| crystal | space group | system | method | remark | result |
|---|---|---|---|---|---|
| rhombohedral CsI5Rb4 | R-3m | Tl replacing Rb (site 2 of 2), 1 out of 12 | DFT-LDA | doubtful: it includes the strain energy of another functional's geometry | substitutional energy 2.1 eV |
| hexagonal AuIn | P63/mmc | - | r²SCAN+SOC | - | electronic DOS in a window of about ±0.4 eV centered on the Fermi energy 0.394 states/eV per atom |
| monoclinic PtS6SnZr | Cm | two-dimensional (2D) nanosheet, 2-layer slab | HSE03 | - | calculated band gap Eg 1.9 eV |
| monoclinic hafnium molybdate | C2/c | - | r2SCAN meta-GGA | - | heat of formation -2.6 eV/atom |
| triclinic BaO8Ru2 | P-1 | - | r2SCAN meta-GGA | - | lattice parameter along the a axis 5.320 Å; b 6.019 Å; cell length c 6.742 Å |
| A15 AuNb3 | - | Sc replacing Nb, 1 out of 24 | PET-OMAD-S (machine-learned potential) | - | substitutional energy -0.5 eV |
| tetragonal CuZn8(100) slab | I4/mmm | 8.0 Å thick film | rMS-RPBEl | doubtful: it includes the strain energy of another functional's geometry | γ_surf 0.9 J/m2 |
| tetragonal B2BaCo2(101) slab | I4/mmm | 13.7 Å thick film | HSE12 | doubtful: it includes the strain energy of another functional's geometry | γ_surf 1.7 J/m2 |
| trigonal S8Si3Zr | P-3m1 | - | r²SCAN+rVV10 | doubtful: the cell and its end members may not have kept one structure | SiS2–ZrS2 mixing energy (P-3m1 endmembers as reference) 124.3 meV/atom |
| perovskite strontium ferrate(IV) | - | Ge replacing Fe, 25% Ge-doped | HSE06 hybrid DFT | - | electronic DOS in a window of about ±0.4 eV centered on the Fermi energy 0.085 states/eV per atom; spin polarization ratio near the Fermi energy 90.32 %; total spin magnetic moment of the cell 12 Bohr magnetons; max. atomic spin moment ms 3.644 Bohr magnetons |
| PbCl2-type europium dichloride(010) slab | - | 4.4 Å thick film | HSE06 hybrid DFT | - | net spin moment 2.3 Bohr magnetons per atom |
| trigonal HgS2SeZn2(11-20) slab | P3m1 | 6.0 Å thick film | SCAN+rVV10 | - | E_vac − E_CBM 4.2 eV |
| TlSe-type GaInSe2(100) slab | - | 12.1 Å thick film | DFT-LDA | - | γ_surf 0.3 J/m2 |
| triclinic C5Ta2Ti8 | P-1 | - | vdW-DF2 | - | electronic DOS in a window of about ±0.4 eV centered on the Fermi energy 0.696 states/eV per atom |
| tetragonal CaFeSn3(100) slab | I4mm | 7.1 Å thick film | HSE06 hybrid DFT | doubtful: the cells may differ in a second way, such as a distortion that only some of them made, so their differences needn't come from the stated change | max. atomic spin moment ms 2.961 Bohr magnetons |
| rhombohedral Cu2Sn3(0001) slab | R-3c | 7.9 Å thick film | r2SCAN meta-GGA | doubtful | electronic DOS in a window of about ±0.2 eV centered on the Fermi energy 0.569 states/eV per atom |
| tetragonal PdRu4Ti5(110) slab | P4/mmm | 8.7 Å thick film | DFT (PBEsol) | - | workfunction 4.5 eV |
| Mg2Zn3Al2 | - | (010) film, about 10 Å thick (on the ordered crystal's own axes) | BEEF-vdW | - | electronic DOS in a window of about ±0.2 eV centered on the Fermi energy 0.424 states/eV per atom |
| cubic N2Si | Pa-3 | Tl replacing Si, 1 out of 16 | HSE06 hybrid DFT | - | calculated largest gap near EF 5.432 eV; calculated energy of the lowest unoccupied state relative to the highest occupied state 0.000 eV |
| monoclinic AgAlCu2Ni | Pm | - | WC | - | atomic volume 13 Å³/atom |
| Y2ScN3 | Immm | (010) surface, 9.5 Å film | HSE06 hybrid DFT | - | mean distance to the closest neighbouring atom 2.278 Å; separation of the film's two opposite outermost atomic planes 7.134 Å; minimum interatomic distance 2.176 Å |
| ErPd2Sn | - | (110) film, about 9 Å thick | DFT (PBEsol) | - | max. atomic spin moment ms 2.553 Bohr magnetons |
| triclinic O8Pb5Sn | P-1 | - | mBJ | - | average electron effective mass 1.04 mₑ |
| tetragonal In8Mg(001) slab | I4/mmm | 4.9 Å thick film | DFT (PBEsol) | - | calculated band gap Eg 0.0 eV |
| post-perovskite CoF3Na(110) slab | - | 8.5 Å thick film | HSE06 hybrid DFT | - | ionisation energy 6.9 eV |
| TlAlI4 | P21/c | neutral I vacancy (site 4 of 4), 24-atom cell | r2SCAN meta-GGA | - | total spin magnetic moment of the cell 1 Bohr magnetons; max. atomic spin moment ms 0.260 Bohr magnetons |
| Nb2PdSi2 | P4/mbm | (100) surface, 19.1 Å film | DFT (PBEsol) | - | workfunction 3.9 eV |
| double perovskite Ba2O6ScTa | Fm-3m | - | DFT (PBEsol) | - | isotropic shear modulus μ (Hill approximation) 101.0 GPa; Young's modulus (Voigt–Reuss–Hill average) 251.3 GPa; elastic stiffness c11 306.1 GPa; elastic stiffness c12 92.15 GPa; elastic stiffness c44 97.19 GPa; ν_VRH 0.244 |
| orthorhombic PbO2 (lead(IV) oxide) | Pnma | Nb replacing Pb, 25% Nb-doped | r2SCAN meta-GGA | - | lattice parameter along the a axis 8.017 Å; b 3.559 Å; cell length c 5.713 Å; average distance from the dopant site to its 7 nearest neighbors 2.117 Å; lattice volume change on a per-atom basis 1.258 % |
| orthorhombic AuHf | Pmma | - | HISS | doubtful: it relaxed to a cell whose proportions differ from the given one's by over 8% | atomic volume 19 Å³/atom |
| tetragonal AgInMg14 | P4/mmm | neutral Mg vacancy (site 2 of 5), calculated in a cell of 32 atoms | rVV10 | - | electronic DOS in a window of about ±0.4 eV centered on the Fermi energy 0.444 states/eV per atom |
| tetragonal ScZn5Zr4 | P4/mmm | neutral antisite Zn on the Zr sublattice (site 2 of 2), pure-element reservoirs, 40-atom supercell | DFT (PBEsol) | - | ΔEf 0.6 eV |